Computed values

r2SCAN+rVV10 predicts that PbHS (No. 14) has a volume of 23.7 Å³ per atom.
r²SCAN gives HfAgAu<sub>2</sub> (No. 225) a volume of 18.1 Å³ per atom.